{"compound": "thermal ALD of Ir on Ir(111) using CpIr(1,3-butadiene) and (CH3)2NNH2", "system": "doses: 10 Pa for 2 s then 100 Pa for 10 s, with 5 s purges", "method": "a mean-field microkinetic model on rev-vdW-DF2 (worse than guessing on published processes)", "remark": "this model missed its lab check; the model has no sink for the precursor's carbon, so any that stays limits growth; self-limited growth, with solid C favoured", "net Ir growth per cycle (400 °C) [atoms/nm²]": 1.2}